DFT results

Formula; Symmetry; Functional; Softest optical mode frequency at q = 0 (negative if unstable) [cm-1]
ordered AlAs0.5Sb0.5; P3m1; PBEsol; 40.09
BiBr6CsLi2; R-3; PET-OMat-S+D3(BJ) (machine-learned potential); 29.93
BaSr2O3; Immm; PBEsol; 70.95
AuBiIn; P63mc; PET-OMat-S (machine-learned potential); 20.18
AgBa2In2; C2/m; PBEsol; 38.62
Ag8Ga; I4/mmm; PBEsol; 82.90
As4BeSn2Zn; I-42m; PET-MAD-S 1.6 (machine-learned potential); 75.23
AsCuO2; P-1; r2SCAN+D3(BJ); 68.40
Fe5GaTi4; P4/mmm; PET-OMat-S (machine-learned potential); 74.10
Hf2Mo3Si4; P21/c; PBEsol; 99.08
C2GeTi4Zn; P-6m2; PET-MAD-S 1.6 (machine-learned potential); 89.91
Cu2MnNi; I4/mmm; PBEsol; 182.8
ordered Hf1.5Zr0.5Pd; P4mm; PET-OMAD-S (machine-learned potential); 61.20
Cs3GaF6; R-3; PET-MAD-S 1.6 (machine-learned potential); 39.21
Ge3Nb4Ta; I4/mcm; PET-OMAD-S (machine-learned potential); 84.32
IrPtSi; F-43m; PET-OMAD-S (machine-learned potential); 185.6